DFT results

With r²SCAN, we obtain for the recoil ejection of CH from the surface of diamond(100)-(2×1), with one H on each dimer atom (T = 0 K, supercell area 1.01 nm², outward normal recoil of the whole CH species, with its C atom 1.01 Å deeper than the topmost atom and 3 C–C bonds to the surface) an average C-C bond length to the surface before the kick of 1.57 Å, a C-H bond length within the group before the kick of 1.10 Å and a total Bader charge of the group before recoil of 0.00 e.